Calculated properties

crystal	space group	case	method	remark	result
gas-phase reaction MgEt2 + NH3 → MgEt(NH2) + C2H6	-	-	ωB97M-V//PBE0-D3(BJ)	not checked against measurements; the barrier from the reactants' complex may be much higher	activation enthalpy at 298 K (one step, from separated reactants) 8.0 kJ/mol; Gibbs energy of activation at 298 K and 1 bar (one step, from separated reactants) 51 kJ/mol; Gibbs energy of activation at 500 K and 1 bar (one step, from separated reactants) 81 kJ/mol; Gibbs energy of activation at 700 K and 1 bar (one step, from separated reactants) 111 kJ/mol
gas-phase dissociative electron attachment e⁻ + GeMe3(OH) → GeMe3 + OH⁻	-	-	ωB97M-V//ωB97X-D3(BJ)	not checked against measurements	thermochemical threshold energy at 0 K 2.84 eV
melt-quenched amorphous InGaZnO4 (quench rate 270 K/ps)	-	O atom (bonded to 3 Ga; to 1 In and 3 Ga without the defect; 3.61 Å from the defect) at interstitial H (charge -1; as a hydroxyl; nearest metals Ga at 2.5 Å, Ga at 2.6 Å, Zn at 2.6 Å, In at 2.7 Å and Ga at 2.8 Å)	LAK on r2SCAN geometries	such values missed their lab check; a learned potential made the glass; it may ionize in a larger cell; metals trap two of the electrons, and in HSE06 such forms are almost never as stable as charge +1; includes a lasting rearrangement of the glass	quadrupole coupling C_Q of ¹⁷O 3.12 MHz
low quartz (SiO2)	-	complex of carbon on the oxygen site and carbon on the silicon site, charge +1, spin 1/2, about C1 symmetry, nucleus: O with 1 C at 1.28 Å and 1 Si at 1.70 Å, 2.31 Å from the atom with the most spin	HSE06	-	principal ¹⁷O hyperfine value (smallest in size) -14.0 MHz; principal ¹⁷O hyperfine value (middle in size) -15.5 MHz; principal ¹⁷O hyperfine value (largest in size) -42.6 MHz; core-polarization part of the isotropic ¹⁷O hyperfine coupling 6.95 MHz
the gas-phase dissociative ionization e⁻ + CrO → Cr⁺ + O + 2 e⁻	-	-	r2SCAN-D4//ωB97X-D3(BJ)	not checked against measurements	thermochemical threshold energy at 0 K 12.04 eV
copper cluster (n = 4) on a bare ZrN(100) substrate	-	unreacted with the surface	r2SCAN+rVV10	this method missed its lab check; the program warned about an electronic state; the flat form isn't level	energy of the heaped or upright form less the flat-lying form 0.95 eV
wurtzite GaN	P63mc	complex of arsenic on the nitrogen site and a nitrogen monovacancy, charge 0, spin 1/2, about Cs symmetry, nucleus: Ga with 4 N at 1.92 to 1.94 Å, 6.19 Å from the atom with the most spin	HSE06	-	quadrupole coupling eQVzz/h of ⁶⁹Ga 3.62 MHz; field-gradient asymmetry η 0.14; net spin on the atom (in its Voronoi cell) 0.010 electrons; net s spin on the atom (in its PAW sphere) 0.003 electrons; net p spin on the atom (in its PAW sphere) 0.007 electrons; net d spin on the atom (in its PAW sphere) 0.002 electrons
AlClF* → AlCl* + F* on Al/Co-terminated CoAl(110)	-	-	rev-vdW-DF2	this method puts whole depositions too far uphill	reaction energy (each species adsorbed separately) 0.55 eV
Ta2N	P-31m	chlorine interstitial, Cl takes a site of N and pushes that atom out, under 1 bar of Cl2, if no compound forms	r2SCAN+rVV10 on rescaled r2SCAN geometries	not checked against measurements; the lowest interstitial has a host atom off its site, which may take a high barrier to reach	log10 of the solubility in Cl atoms per host atom (100 °C) -75.3; log10 of the solubility in Cl atoms per host atom (400 °C) -44.0; log10 of the solubility in Cl atoms per host atom (800 °C) -29.5
non-crystalline In–Ga–Zn oxide with [In]:[Ga]:[Zn] = 2:2:1	-	Ga atom (bonded to 4 O and 1 H; to 4 O without the defect; 1.69 Å from the defect) at interstitial H (charge -1; as H on metal; nearest metals Zn at 1.7 Å, Ga at 1.7 Å, Ga at 3.1 Å, Ga at 3.4 Å and Zn at 3.5 Å)	LAK on r2SCAN geometries	such values missed their lab check; a learned potential made the glass; usually not the lowest form at this charge	quadrupole coupling C_Q of ⁷¹Ga -11.7 MHz
RuAl	Pm-3m	Pd migration by the vacancy mechanism, on Ru's site, paired with a vacancy of Ru	optB86b-vdW on r2SCAN geometries	not checked against measurements	solute-vacancy binding energy (positive if they attract) 0.12 eV
flake-C10 adsorbed on Mo(321)	-	flake-C10: two fused rings of six bare carbon atoms	rev-vdW-DF2	this method missed its lab check	formation energy (against CH4(g) and H2(g)) 12.95 eV